DFT results

compound; functional; remark; result
non-crystalline Si₀.₁₂C₀.₇₈N₀.₁ (2.851 g/cc); r²SCAN+rVV10; "a learned potential made the glass; the alloy has partly unmixed"; "harmonic heat capacity (100 K) 0.118 J/(g K); harmonic heat capacity (150 K) 0.258 J/(g K); harmonic heat capacity (200 K) 0.414 J/(g K); harmonic heat capacity (250 K) 0.567 J/(g K); harmonic heat capacity (300 K) 0.711 J/(g K); harmonic heat capacity (400 K) 0.954 J/(g K)"
non-crystalline Ge₁₄Sb₂₀Se₆₆; r²SCAN+rVV10; a learned potential made the glass; "harmonic heat capacity (100 K) 0.207 J/(g K); harmonic heat capacity (150 K) 0.243 J/(g K); harmonic heat capacity (200 K) 0.260 J/(g K); harmonic heat capacity (250 K) 0.269 J/(g K); harmonic heat capacity (300 K) 0.275 J/(g K); harmonic heat capacity (400 K) 0.280 J/(g K)"
non-crystalline B₀.₆₇H₀.₂₄N₀.₀₉ (1.426 g/cc); r²SCAN+rVV10; a learned potential made the glass; "harmonic heat capacity (500 K) 1.86 J/(g K); harmonic heat capacity (600 K) 2.06 J/(g K)"
a-Co₈Fe₅₆Nb₁₆Ni₂₀; r2SCAN; "a learned potential made the glass; some cells are partly ordered"; "harmonic heat capacity (500 K) 0.388 J/(g K); harmonic heat capacity (600 K) 0.391 J/(g K)"
amorphous Si90Mg10 oxynitride with 16% N; r²SCAN+rVV10; a learned potential made the glass; "harmonic heat capacity (500 K) 0.977 J/(g K); harmonic heat capacity (600 K) 1.04 J/(g K)"
non-crystalline Ge₄₈In₁₃Se₂₇Te₁₂; r²SCAN+rVV10; a learned potential made the glass; "harmonic heat capacity (100 K) 0.207 J/(g K); harmonic heat capacity (150 K) 0.244 J/(g K); harmonic heat capacity (200 K) 0.261 J/(g K); harmonic heat capacity (250 K) 0.270 J/(g K); harmonic heat capacity (300 K) 0.276 J/(g K); harmonic heat capacity (400 K) 0.281 J/(g K)"
amorphous In52Sn48 oxide; r²SCAN+rVV10; a learned potential made the glass; "harmonic heat capacity (500 K) 0.426 J/(g K); harmonic heat capacity (600 K) 0.439 J/(g K)"
non-crystalline Ge₃₆Sb₁₆Se₁₇Te₃₁; r²SCAN+rVV10; a learned potential made the glass; "harmonic heat capacity (100 K) 0.194 J/(g K); harmonic heat capacity (150 K) 0.222 J/(g K); harmonic heat capacity (200 K) 0.234 J/(g K); harmonic heat capacity (250 K) 0.241 J/(g K); harmonic heat capacity (300 K) 0.244 J/(g K); harmonic heat capacity (400 K) 0.248 J/(g K)"
amorphous Si54P29Ba17 oxide; r²SCAN+rVV10; a learned potential made the glass; "harmonic heat capacity (500 K) 0.747 J/(g K); harmonic heat capacity (600 K) 0.793 J/(g K)"
non-crystalline Ge₃₁S₂₃Se₄₆; r²SCAN+rVV10; a learned potential made the glass; "harmonic heat capacity (100 K) 0.228 J/(g K); harmonic heat capacity (150 K) 0.284 J/(g K); harmonic heat capacity (200 K) 0.316 J/(g K); harmonic heat capacity (250 K) 0.335 J/(g K); harmonic heat capacity (300 K) 0.346 J/(g K); harmonic heat capacity (400 K) 0.359 J/(g K)"
amorphous N38H30B17Si15 at 2.367 g/cm³; r²SCAN+rVV10; a learned potential made the glass; "harmonic heat capacity (100 K) 0.213 J/(g K); harmonic heat capacity (150 K) 0.393 J/(g K); harmonic heat capacity (200 K) 0.572 J/(g K); harmonic heat capacity (250 K) 0.741 J/(g K); harmonic heat capacity (300 K) 0.896 J/(g K); harmonic heat capacity (400 K) 1.15 J/(g K)"
non-crystalline Hf₀.₆₅Ti₀.₁₉La₀.₁₆O₁.₉₂; r²SCAN+rVV10; a learned potential made the glass; "harmonic heat capacity (100 K) 0.134 J/(g K); harmonic heat capacity (150 K) 0.198 J/(g K); harmonic heat capacity (200 K) 0.248 J/(g K); harmonic heat capacity (250 K) 0.285 J/(g K); harmonic heat capacity (300 K) 0.313 J/(g K); harmonic heat capacity (400 K) 0.347 J/(g K)"